DFT results

At the DD-PBE0 on HSE06 geometries level, Ga on Si's site next to Ti on Si's site in 4H-SiC (P63mc) (4H polytype, charge 0, spin 1/2, on the hexagonal site of Si and the quasi-cubic site of Si, about Cs symmetry, nucleus: C with 3 Si at 1.85 to 1.88 Å and 1 Ga at 2.02 Å, with the most spin, mean of 2 alike) (remark: probably depends on the cell's size) shows an isotropic HFCC for ¹³C of 11.2 MHz, a dipolar ¹³C hyperfine coupling constant T (A∥ = a_iso + 2T) of 15.4 MHz and a local spin population from Voronoi analysis of 0.151 electrons. According to DD-PBE0 on HSE06 geometries, a substitutional Hg atom (HgC) in cubic diamond (C) (charge -1, spin 1/2, about C3v symmetry, nucleus: C with 3 C at 1.49 Å and 1 Hg at 1.96 Å, with the most spin) has an isotropic HFCC for ¹³C of 59.6 MHz, a dipolar ¹³C hyperfine coupling constant T (A∥ = a_iso + 2T) of 51.3 MHz and a local spin population from Voronoi analysis of 0.407 electrons.